Computed values

compound & system & functional & remark & absolute IR intensity A per cell (E ∥ surface, both directions summed) [km/mol] \\
\hline
OH-terminated α-cristobalite SiO2(101) with 4.9 single Si-OH groups per nm² & band of the Si-O stretch of OH bonded to Si (mixed with the bend of OH bonded to Si; motion of the slab's own bonds; 2 modes per cell) at the reacting site after the step O-Mo(NMe2)3* → O-MoH(NMe2)2* + MeN=CH2 (earlier: Mo(NMe2)4 binds at O-H and loses NMe2 as HNMe2), 1.6 nm² supercell & DFT (PBEsol) & not checked against measurements; the product may have lower forms; rough, from few k-points & 320 \\